rev-vdW-DF2 predicts that SiH2Cl2* → SiHCl2* + H* on CoSi2(111), Si-terminated, 1.8 PF3 nm⁻² precoverage (simulation cell of 1.12 nm² in the surface plane) has a stretched Si-H bond length in the TS geometry (bond breaking) of 1.54 Å, a transition-state imaginary-mode wavenumber with immobile slab atoms, sign dropped of 60 cm⁻¹, a transition-state net Bader charge of the adsorbate of -0.02 e and a zero-point energy correction to the forward activation energy of -0.05 eV.

rev-vdW-DF2 gives SiH3Cl* → SiH2Cl* + H* on TaSi2(10-12), Si-terminated, 7.9 CH3 nm⁻² precoverage (simulation cell of 1.53 nm² in the surface plane) (remark: the layer has a lower arrangement that the search missed; the surface itself rearranges) a stretched Si-H bond length in the TS geometry (bond breaking) of 2.06 Å, a transition-state imaginary-mode wavenumber with immobile slab atoms, sign dropped of 145 cm⁻¹, a transition-state net Bader charge of the adsorbate of -0.84 e and a zero-point energy correction to the forward activation energy of -0.06 eV.

rev-vdW-DF2 predicts that the decomposition of adsorbed SiH3Cl to adsorbed SiH2Cl and adsorbed H on silicon-terminated tetragonal WSi2(112) with 14.5 extra silicon atoms preadsorbed per square nanometer (simulation cell of 1.24 nm² in the surface plane) (remark: the surface itself rearranges; the layer rearranges into a lower form than its reference; the search may have missed a lower arrangement of the layer) has a stretched Si-H bond length in the TS geometry (bond breaking) of 1.66 Å, a transition-state imaginary-mode wavenumber with immobile slab atoms, sign dropped of 51 cm⁻¹, a transition-state net Bader charge of the adsorbate of -0.30 e and a zero-point energy correction to the forward activation energy of -0.04 eV.

rev-vdW-DF2 predicts that the elementary step Si3H8* → SiH3SiH2SiH2* + H* on the Si-terminated (10-12) surface of NbSi2 at a preadsorbed Si coverage of 13.7 nm⁻² (simulation cell of 1.53 nm² in the surface plane) (remark: the layer has a lower arrangement that the search missed) has a stretched Si-H bond length in the TS geometry (bond breaking) of 1.79 Å, a transition-state imaginary-mode wavenumber with immobile slab atoms, sign dropped of 187 cm⁻¹, a transition-state net Bader charge of the adsorbate of -0.35 e and a zero-point energy correction to the forward activation energy of -0.07 eV.